First-principles data

compound & system & theory & remark & ⁶⁹Ga isotropic hyperfine coupling [MHz] & ⁶⁹Ga anisotropic hyperfine parameter b (A∥ = a + 2b) [MHz] \\
\hline
gallium nitride & S$_\text{N}$-Li$_\text{Ga}$ pair, charge +1, spin 1, about Cs symmetry, nucleus: Ga with 4 N at 1.92 to 1.98 Å, 1.98 Å from the atom with the most spin, mean of 2 alike & DD-PBE0 on HSE06 geometries & the isotropic part lacks core polarization & -48.8 & 2.11 \\